First-principles data

crystal; space group; case; method; remark; result
glassy InGaZnO4; -; "O atom (of a hydroxyl; neighbours Zn at 1.96 Å (which has 4 O), Zn at 2.14 Å (5 O), Ga at 2.30 Å (6 O); H at 0.983 Å; 0.98 Å from the defect) at interstitial H (charge +1; as a hydroxyl; nearest metals Ga at 2.5 Å, Zn at 2.5 Å, Zn at 2.7 Å, Ga at 2.8 Å and Ga at 3.0 Å), 1 eV broadening, energy scale calibrated to ZnO's measured peak"; r²SCAN with half a core hole; "such values missed their lab check; a learned potential made the glass; includes a lasting rearrangement of the glass"; "O K-edge absorption threshold (taken at a cross-section of 0.25 Mb) 533.73 eV; normalized first moment of the O K-edge XAS spectrum over 528–548 eV 540.20 eV; location of the 1st of 3 maxima in the O K-edge absorption cross-section 536.2 eV; position of the 2nd of 3 oxygen K-edge absorption peaks 540.2 eV; O K-edge photoabsorption peak location (no. 3 of 3) 544.8 eV"
vacant O site near the boundary between non-crystalline Al2O3 and non-crystalline In3GaZn2O8; -; 0.6 Å into the amorphous In3GaZn2O8 from interface 2, total charge +1, reaction: H in the O vacancy → the vacancy + H on a nearby anion; hybrid DFT (HSE06); "one path at one site in one model; the products have a lower arrangement; not checked against measurements"; "reverse reaction barrier 0.74 eV; reaction energy, ΔE 0.83 eV"
pseudomorphic Co film on the bare W-terminated WC(0001) surface; -; 1 monolayer; r²SCAN+rVV10; -; "electron work function 4.35 eV; nearest-neighbor distance from the first layer to substrate W 2.57 Å; Bader charge per atom in the first layer -0.19 e; magnitude of the Hirshfeld spin moment per top-layer atom 1.83 Bohr magnetons; d-band center of the topmost atomic layer (EF = 0) -1.49 eV"
gaseous SiClI; -; name: chloroiodosilylene; ωB97X-D3(BJ); -; "harmonic normal-mode frequency no. 1 of 3 counted from the lowest 148 cm-1; harmonic normal-mode frequency no. 2 of 3 counted from the lowest 378 cm-1; harmonic normal-mode frequency no. 3 of 3 counted from the lowest 530 cm-1"
single Zr adatom on L12-Zr3Al(110) with mixed Al/Zr termination; -; ideal cut, lowest-energy termination; DFT (PBEsol); "the same calculation in r2SCAN missed its lab check on pure metals' adatoms; its lowest form is Zr on Al's site plus Al adatom; this ideal face wouldn't be stable in equilibrium"; migration barrier across [001] relative to the lowest metastable state on the path 0.44 eV
amorphous multicomponent oxide with In, Ga and Zn cations in a mole ratio of 2:1:1; -; O atom (bonded to 2 In, 1 Ga and 1 Zn at 1.90 to 2.41 Å), defect-free, quenched sample 2; DFT (r2SCAN); "such values missed their lab check; a learned potential made the glass"; "NQCC C_Q for ¹⁷O 3.08 MHz; quadrupolar asymmetry 0.71"
uncovered (0001) face of ruthenium; -; "N atom (in C8H24N4Ta; bonded to 2 C and Ta) of the adsorbed product of the step Ta(NMe2)5 → Ta(NMe2)4* + NMe2*, coverage 0.99 per nm²"; RPBE ΔSCF on r²SCAN+rVV10 geometries; "its lab check passed, but had no case like this; the product may have lower forms; the hole is probably overscreened in this small cell; a charge-transfer final state, so the main line may lie higher"; binding energy Eb of the nitrogen 1s level with respect to the Fermi energy after calibration to one experimental line 398.20 eV
gas-phase silylation Rh(C2H4)2(acac) + Si2H6 → Rh(C2H4)2(SiH3) + SiH3OC(CH3)(CHC(CH3)(O)); -; acac: acetylacetonate; transition-state theory with Eckart tunneling on ωB97M-V//ωB97X-D3(BJ); "not checked against measurements; a far lower saddle may exist; the pair may be trapped as a complex"; "log10 of the high-pressure-limit rate constant (cm³ molecule⁻¹ s⁻¹) at 100 °C -22.7; log10 of the high-pressure-limit rate constant (cm³ molecule⁻¹ s⁻¹) at 200 °C -21.0; log10 of the high-pressure-limit rate constant (cm³ molecule⁻¹ s⁻¹) at 300 °C -19.9; log10 of the high-pressure-limit rate constant (cm³ molecule⁻¹ s⁻¹) at 400 °C -19.1"
single gas-phase pair of neutral Ni and Kr atoms; -; lowest electronic state found, relative to the separate atoms; scalar-relativistic r²SCAN; not checked against measurements; "E_int at R = 0.25 Å 10282.1 eV; E_int at R = 0.3 Å 6794.6 eV; E_int at R = 0.35 Å 4487.8 eV; E_int at R = 0.4 Å 3088.0 eV; E_int at R = 0.45 Å 2213.6 eV; E_int at R = 0.5 Å 1619.7 eV"
ring-closed C(CH2CH3)(SiH3)CHCHCHCH adsorbed on the silicon-terminated (111) face of NiSi2; -; -; RPBE//rev-vdW-DF2; the same calculation in rev-vdW-DF2 missed its lab check; "E_ads (negative if bound) 0.43 eV; formation energy referenced to gas-phase CH4, SiH4 and H2 8.75 eV"
Hf-substituted beta-Ga2O3 (C2/m, Ga-site fraction 1.67%, dopant concentration 6.3×10²⁰ cm⁻³); -; periodic array of neutral dopants, site beside 6 O, at the undoped r2SCAN lattice, no spin-orbit coupling; LAK on r²SCAN geometries; the same calculation in HSE06 missed its lab check; "computed band-gap change ΔEg for jellium electron doping of the pure host to the same carrier concentration -0.003 eV; blue shift of the absorption edge of the undoped host at the same electron concentration in jellium 0.826 eV; optical mass of the pristine host at the same free-electron density with compensating jellium 0.393 mₑ; unscreened ħω_p (undoped host, same electron count, jellium background) 1.49 eV"
NHN* → N2* + H* on Mo(111); -; -; RPBE//rev-vdW-DF2; not checked against measurements; reaction energy with each species adsorbed separately -0.56 eV
single gas-phase pair of neutral Ga and As atoms; -; lowest electronic state found; scalar-relativistic r²SCAN; -; "highest occupied orbital eigenvalue εH at 1.2 Å -7.18 eV; highest occupied orbital eigenvalue εH at 1.3 Å -6.89 eV; highest occupied orbital eigenvalue εH at 1.4 Å -6.62 eV; highest occupied orbital eigenvalue εH at 1.5 Å -6.38 eV; highest occupied orbital eigenvalue εH at 1.6 Å -6.16 eV; highest occupied orbital eigenvalue εH at 1.8 Å -5.78 eV"
amorphous Al2O3 with 7.2 OH per nm²; -; reaction OH* + PhSH → SPh* + H2O (PhSH = benzenethiol), 1.11 nm² cell; HSE06-D3(BJ)//r²SCAN+rVV10; "not checked against measurements; one patch of a glass that a learned potential made; the slab has a lower form"; "ΔE_rxn (separated reactants → adsorbed products) -0.59 eV; reaction energy between isolated reactants and isolated products -0.23 eV; annealed-surface reaction energy, separated reactants to separated products -0.39 eV; gaseous product desorption energy 0.36 eV"
polar orthorhombic hafnium dioxide; Pca21; oxygen-site vacancy (V_O), on the O site with 4 Hf neighbours at a mean 2.18 Å, net spin 0 μB at charge 0 and 1 μB at charge -1; hybrid DFT (HSE06); such energies were too low in their lab check; "vertical absorption energy for exciting an electron from the defect at charge -1 to the conduction band 1.62 eV; vertical emission energy for radiative capture of a hole by the defect in charge state -1 4.46 eV"
Al3Ti; I4/mmm; Al on Ti's site paired with one Ti vacancy, D022 structure; DFT (PBEsol); the same calculation in r2SCAN missed its lab check on diffusion in compounds; effective formation energy at 300 °C and exact stoichiometry 2.64 eV
e + InCl2Br → Cl + InClBr+ + 2e (dissociative ionization, gas phase); -; -; B2GP-PLYP-D3(BJ)//ωB97X-D3(BJ); not checked against measurements; thermodynamic threshold energy at 0 K 11.54 eV
N in an interstitial site at the Al3Sc(111)–Ru(0001) coincidence boundary; -; one solute atom per 0.87 nm², matched at 3:13 surface cells, rotated by 16.1°, Ru strained by 2.7% and 2.7%; DFT (r2SCAN); "not checked against measurements; an idealized interface, with no sites tried inside the Ru"; E_seg,min (bulk interstitial reference in Al3Sc, negative = bound) -0.69 eV
wurtzite InN; P63mc; H on N's site, charge +2, no free-carrier scattering, 1e20 defects/cm³, averaged over directions; HSE06 (partly with r²SCAN force constants) + T-matrix and Boltzmann transport; "the same calculation in r2SCAN missed its lab check on dopants that give free carriers; rough, as an atom is too loosely held to be harmonic"; κL (300 K, defect mass perturbation only) 130 W/(m·K)
diamond cubic silicon; -; chromium substitutional (Cr_Si), neutral, 2 unpaired electrons, 1e20 defects/cm³; r²SCAN + T-matrix and Boltzmann transport; "this method missed its lab check; leaves out scattering by the defect's spin or reorientation"; "average inverse phonon lifetime due to defects at 1 THz 0.17 ns⁻¹; average inverse phonon lifetime due to defects at 1.5 THz 1.0 ns⁻¹; average inverse phonon lifetime due to defects at 2 THz 4.4 ns⁻¹; average inverse phonon lifetime due to defects at 3 THz 260 ns⁻¹; average inverse phonon lifetime due to defects at 4 THz 150 ns⁻¹; average inverse phonon lifetime due to defects at 6 THz 110 ns⁻¹"
reactant complex of the gas-phase abstraction Mo(PhEt)2 + OH → Mo(cyclo[C(CHCH3)CHCHCHCHCH])(PhEt) + H2O; -; "doublet; PhEt: ethylbenzene"; PW6B95-D3(BJ)//ωB97X-D3(BJ); not checked against measurements; ΔH(298 K) relative to separated reactants -93.6 kJ mol⁻¹
conversion of adsorbed CH2CH and adsorbed oxygen into adsorbed CH2C and adsorbed OH on Ir(111); -; -; RPBE//rev-vdW-DF2; -; transition-state energy relative to the separately adsorbed reactants 1.27 eV
reaction Mo(N(CH3)2)* + H* → Mo* + HN(CH3)2* on Si-terminated hexagonal MoSi2(10-11); -; -; harmonic transition-state theory on optB88-vdW//rev-vdW-DF2; "the same calculation in rev-vdW-DF2 missed its lab check on barriers; the saddle is only one stage's, and another may be higher; DFT didn't follow the whole path"; "log10 of the forward rate coefficient in s⁻¹ per surface site at 200 °C, for unit coverages of the reactants -5.0; log10 of the forward rate coefficient in s⁻¹ per surface site at 300 °C, for unit coverages of the reactants -1.9; log10 of the forward rate coefficient in s⁻¹ per surface site at 400 °C, for unit coverages of the reactants 0.3; log10 kb (s⁻¹ per site, unit coverages) at 300 °C 6.1"
carbon substituted for silicon near the interface of SiO2 with the (1-100) face of 4H-SiC; -; 2.8 Å into the 4H-SiC from interface 1, at a site bonded to 4 C; hybrid DFT (HSE06); one site in one model; "total spin moment in charge state 0 0.00 Bohr magnetons; nearest-neighbor distance of the C atom, to C, charge state 0 1.666 Å; IAO partial charge on C (charge state 0) 0.09 e"
polar orthorhombic (Pca21) Hf0.5Zr0.5O2 with Al on 6.25% of the cation sites and compensating vacancies on 1.56% of the O sites; -; (111) film at +2% biaxial strain, one quasi-random Hf15Zr15Al2O63 cell, uniform polarization reversal with oxygen crossing the cation planes, through Pbcm; r²SCAN+rVV10; not checked against measurements; "transition-state energy for polarization switching, relative to the initial polar state 159.3 meV per formula unit; reaction energy of polarization switching, E_final − E_initial, without dopant rearrangement 13.9 meV per formula unit; Psp (half the switching charge along c) 80.1 μC/cm²; out-of-plane spontaneous polarisation 45.6 μC/cm²"
Si0.5Ge0.5(100) fully covered by OH–Si–Ge–H dimers, with the adsorbates on alternating sides of the row; -; etch step (*Ge)2(*GeH)Si(OH) + HF(g) + H2O(g) → (*Ge)2(*GeH)SiF + H2O(g) + H2O(g) (HF replacing OH, with H2O as the proton's relay), at the Si that starts bonded to O at 1.66, Ge at 2.39, Ge at 2.39 and Ge at 2.46 Å, whose 1.66 Å bond breaks, 1.22 nm² cell; HSE06-D3(BJ)//r²SCAN+rVV10 with a ωB97M-V cluster correction; "not checked against measurements; one random arrangement of the alloy"; "energy change on co-adsorbing the two unreacted molecules (negative means bound) -1.15 eV; ΔE_rxn with reactants and products at infinite separation -0.36 eV; energy of the adsorbed products relative to the separated reactants -1.16 eV; energy required to desorb both gaseous products 0.80 eV"
HfCuGe2; P4/nmm; r2SCAN structure; r²SCAN with spin–orbit coupling; -; average Fermi velocity 6.59 ×10⁵ m/s
clean AlAs(110); -; "band of the skeletal bend at C bonded to As and three C (mixed with the bend of AsH bonded to Al and C; bend of AsH bonded to three Al; the 2nd highest in wavenumber of 3 such; one mode per cell) at the reacting site after the step AsH2C(CH3)3(g) → AsHC(CH3)3* + H* (at two bonded surface atoms (bare Al and bare As)), 1.4 nm² cell"; r²SCAN+rVV10; the product may have lower forms; "harmonic frequency 524 cm-1; ω_harm (D in place of H) 451 cm-1"
polar orthorhombic (Pca21) ZrO2 with Sc on 6.25% of the cation sites and compensating vacancies on 1.56% of the O sites; -; (001) film at 0% biaxial strain, one quasi-random Zr30Sc2O63 cell, single domain, axis 1 the long one and 3 along the polarization as counted from fluorite; r²SCAN+rVV10; not checked against measurements; "piezoelectric coefficient e33 -1.43 C/m2; piezoelectric coefficient e31 -1.36 C/m2; piezoelectric coefficient e32 -1.72 C/m2; piezoelectric coefficient e15 -0.20 C/m2; piezoelectric coefficient e24 0.71 C/m2"
single Fe atom on free-standing monolayer 1H-MoS2 doped with O at both S sites of one column; -; where it lands, in a periodic sheet of 81 atoms; r²SCAN+rVV10; -; "E_HOMO vs. vacuum level on the side with the atom -4.61 eV; E_LUMO − E_vac (atom side) -4.19 eV"
Cu substituting for Ru at the metastable form of the coincidence interface of RuAl(110) with O-terminated α-quartz SiO2(0001); -; substituting for Ru 0.6 Å from the interface plane, one solute atom per 1.26 nm², matched at 10:6 surface cells, rotated by 0°, SiO2 strained by 1.1% and -1%; DFT (r2SCAN); "not checked against measurements; an idealized interface, with no sites tried inside the SiO2; the partner has distorted; the clean interface may be only metastable; the host has moments that may be an artifact; the interface was relaxed in a higher electronic state"; E_seg relative to a substitutional site in bulk RuAl (negative if bound) -0.78 eV
wurtzite ZnO with Mg on 66.7% of the cation sites; -; (0001) film at 0% biaxial strain, one quasi-random Mg32Zn16O48 cell, uniform polarization reversal through the layered hexagonal structure; DFT (PBEsol); not checked against measurements; "transition-state energy for polarization switching, relative to the initial polar state 136.1 meV per formula unit; reaction energy of polarization switching, E_final − E_initial, without dopant rearrangement -0.3 meV per formula unit"